DFT results

Crystal & System & Method & Remark & Lower limit of the common logarithm of the Cu(111)-to-SiOCH uptake-rate ratio at 150 °C & Lower limit of the common logarithm of the Cu(111)-to-SiOCH uptake-rate ratio at 250 °C & Lower limit of the common logarithm of the Cu(111)-to-SiOCH uptake-rate ratio at 350 °C & Upper end of the range of log10(rate on Cu(111) / rate on SiOCH) for uptake at 150 °C & Upper end of the range of log10(rate on Cu(111) / rate on SiOCH) for uptake at 250 °C & Upper end of the range of log10(rate on Cu(111) / rate on SiOCH) for uptake at 350 °C \\
\hline
bare Cu(111) versus methylated amorphous SiO2 (a model of SiOCH), with 2.8 Si-CH3 and 1.4 OH per nm² & initial uptake of HfCl4 after the inhibitor 3-hexyne (100 Pa; a full layer wherever it stays), precursor at 10 Pa & transition-state theory on optB88-vdW//r2SCAN+rVV10 (no better than guessing on published processes) & r2SCAN+rVV10 missed its lab check on sticking probabilities; first steps on ideal surfaces, not a film's selectivity; one patch of a glass that a learned potential made; the limits are for a further step that takes 1 s or no time; the slab may have a lower form; this approach missed its lab check on selectivity; uptake on Cu(111) is rough & -8.0 & -9.0 & -9.5 & 0.1 & 0.5 & 1.0 \\